Calculated properties

| Crystal | Space group | Case | Theory | Result |
|---|---|---|---|---|
| SiGe | P3m1 | B substituting for Si (site 2 of 4), 1 in 16 | DFT (PBE) | unit cell dimension a 3.913 Å; cell parameter along the c axis 12.86 Å; doped-site bond distance d$_{avg}$, averaged over the 4 nearest neighbours 2.148 Å; volume change per atom -2.595 % |
| GeTiO$_4$ | Cmmm, orthorhombic | - | DFT (PBE) | unit cell dimension a 6.479 Å; unit-cell parameter b 6.506 Å; cell parameter along the c axis 2.918 Å |
| SnGe$_3$ | R3m, rhombohedral | As$_{\mathrm{Ge}}$ defect (next to 1 Ge and 3 Sn), 1 of 21 replaced | DFT (PBEsol) | unit cell dimension a 4.180 Å; cell parameter along the c axis 20.60 Å; doped-site bond distance d$_{avg}$, averaged over the 4 nearest neighbours 2.613 Å; volume change per atom 0.803 % |
| PtNiAl$_3$ | P3m1, trigonal | - | DFT (r2SCAN) | unit cell dimension a 4.112 Å; cell parameter along the c axis 5.043 Å; ρ 7.528 g/cm^3; mean NN distance 2.471 Å; minimum distance between any two atoms 2.445 Å |
| WTiS$_2$Te$_2$ | P$\bar{6}$m2, hexagonal | Cl$_{\mathrm{Te}}$ defect, with 25% chlorine | PBE+D3(BJ) | unit cell dimension a 3.252 Å; cell parameter along the c axis 13.07 Å; doped-site bond distance d$_{avg}$, averaged over the 3 nearest neighbours 2.459 Å; volume change per atom -2.572 % |
| CrB | - | (001) film, about 9 Å thick | DFT (PBEsol) | unit cell dimension a 2.898 Å; unit-cell parameter b 7.778 Å; mean NN distance 1.936 Å; vertical distance between the top and bottom atoms 7.250 Å |
| TaMoS$_4$ | P$\bar{6}$m2, hexagonal | -1% biaxial strain in the (0001) plane | PBE+D3(BJ) | unit cell dimension a 3.194 Å; cell parameter along the c axis 12.03 Å |
| HgZn$_2$Se$_3$ | Imm2, orthorhombic | - | DFT (PBEsol) | unit cell dimension a 4.083 Å; unit-cell parameter b 12.29 Å; cell parameter along the c axis 5.830 Å; ρ 6.454 g/cm^3; mean NN distance 2.475 Å; average distance between Zn and its 4 nearest neighbours 2.448 Å |
| PbFe$_2$ZrO$_6$ | R3, rhombohedral | Ba$_{\mathrm{Pb}}$ defect, 1 of 4 replaced | DFT (PBE) | unit cell dimension a 5.468 Å; cell parameter along the c axis 14.35 Å; doped-site bond distance d$_{avg}$, averaged over the 6 nearest neighbours 2.679 Å; volume change per atom 0.826 % |
| Mo$_2$Se$_3$Te | P3m1, trigonal | - | PBE+D3(BJ) | unit cell dimension a 3.331 Å; cell parameter along the c axis 12.96 Å |
| Ga$_2$AlSb$_3$ | P3m1, trigonal | - | DFT (PBE) | unit cell dimension a 4.394 Å; cell parameter along the c axis 10.75 Å |
| Si$_2$CGe | P3m1, trigonal | B$_{\mathrm{C}}$ defect, 1 of 9 replaced | DFT (PBE) | unit cell dimension a 3.470 Å; cell parameter along the c axis 6.008 Å; doped-site bond distance d$_{avg}$, averaged over the 4 nearest neighbours 2.083 Å; volume change per atom 0.647 % |